{"formula": "1T-SnSe2", "sg": "P-3m1", "xc": "HSE06+D3(BJ)", "calculated smallest direct gap [eV]": 1.856, "G_VRH [GPa]": 24.45, "modulus of elasticity (Hill average) [GPa]": 61.13, "Voigt-Reuss-Hill Poisson ratio ν_VRH": 0.250, "longitudinal sound speed in the polycrystalline material [km/s]": 3.435, "shear sound speed (polycrystalline) [km/s]": 1.983, "measured": "smallest direct gap = 1.62 eV (CdI2 type (C6), direct transition, optical absorption)"}
{"formula": "Li2 Se2 Sr1", "sg": "No. 164", "xc": "TASK", "average electron effective mass [m0]": 0.61}
{"formula": "Ag4Cd2Si2SeSTe6", "sg": "P1", "xc": "HSE", "calculated smallest direct gap [eV]": 1.052}
{"formula": "Sn1 Te2", "sg": "No. 166", "xc": "vdW-DF-cx", "density of states within about 0.2 eV of the Fermi energy [states/eV per atom]": 0.739, "average electron speed at the Fermi level [10⁵ m/s]": 5.358, "G_VRH [GPa]": 9.09, "modulus of elasticity (Hill average) [GPa]": 25.59, "stiffness matrix element C11 [GPa]": 61.32, "stiffness matrix element C12 [GPa]": 39.44}
{"formula": "cubic perovskite LaCuO3", "xc": "vdW-DF-cx", "density of states within about 0.2 eV of the Fermi energy [states/eV per atom]": 0.228}
{"formula": "SnSb3", "sg": "R-3m", "case": "+2% uniaxial strain along [11-20]", "xc": "DFT-LDA", "density of states within about 0.2 eV of the Fermi energy [states/eV per atom]": 0.317}
{"formula": "Cd2Sn3ZnO6", "sg": "P4mm", "xc": "r2SCAN+rVV10", "enthalpy of formation [eV per atom]": -1.23}
{"formula": "Al1 Ni1 Pt1 Ti1", "sg": "No. 216", "xc": "r2SCAN+rVV10", "enthalpy of formation [eV per atom]": -0.83}
{"formula": "C1 F3 I1", "sg": "No. 36", "case": "+0.75% biaxial strain in the (010) plane", "xc": "rev-vdW-DF2", "energy relative to the unstrained structure [meV atom⁻¹]": 0.035, "direction-averaged in-plane stress σ_ip (positive for tension) [GPa]": 0.089}
{"formula": "C18H12N2Te2", "sg": "No. 5", "xc": "r2SCAN+D3(BJ)", "calculated smallest direct gap [eV]": 2.598}
{"formula": "C2H5NO2", "sg": "No. 4", "case": "at 4 GPa", "xc": "r2SCAN+D3(BJ)", "ΔH relative to P31 [meV atom⁻¹]": -0.490}
{"formula": "Cu8Sn3", "sg": "C2/m", "xc": "GGA-PBEsol", "frequency of the lowest Γ-point optical mode (negative values denote imaginary frequencies) [cm^-1]": 59.22}